NbTi3P2 (I4mm)
functional: r2SCAN+SOC
remark: doubtful: the average over energy may be far from the value at the Fermi level itself, and can even change the other way
density of states within about 0.2 eV of the Fermi level: 0.571 states/eV per atom

Ga2AlPSe3 (#8)
functional: r²SCAN
lattice constant a: 12.87 Å
lattice constant b: 3.842 Å
lattice constant c: 6.749 Å
density: 4.375 g/cm³
mean distance to the nearest neighbour: 2.364 Å
β of the conventional cell: 98.94 °

HgIn4P4Se (#160), at the lattice parameters of HgIn4P4S
functional: r²SCAN
hole mass (harmonic mean over directions): 0.186 m_e

BaLaNiSbO6 (#8), P = 2 GPa
functional: HSE06
longest distance from Sb to its first shell of neighbours: 1.993 Å
change in volume: -1.315 %

Sc4AsTe4 (#87)
functional: vdW-DF-C09
remark: doubtful: it includes the strain energy of another functional's geometry
formation energy: -1.25 eV per atom

Pt2S2SeTe (#1), P1 ordered phase, 50% dissimilar pairs
functional: rev-vdW-DF2
density of states within about 0.4 eV of the Fermi level: 0.284 states/eV per atom
energy relative to the Cm order with 46% unlike pairs: 5.286 meV/atom

Rh6ZnPt (#65)
functional: GGA-PBEsol
bulk modulus: 270 GPa

C6H4N2O (#14), P = 1 GPa
functional: r2SCAN+D3(BJ)
theoretical band gap: 2.64 eV

Li7Cu (#47)
functional: MS-PBEl
density of states within about 0.2 eV of the Fermi level: 0.394 states/eV per atom

Ni5Sn2 (#123)
functional: MACE-MPA-0 (machine-learned potential)
remark: without LO-TO splitting
highest zone-center phonon frequency: 231 cm⁻¹

YZnGa (#44)
functional: GGA-PBEsol
formation energy: -0.60 eV per atom

ScAl5B2N8 (#156)
functional: LAK
theoretical band gap: 2.67 eV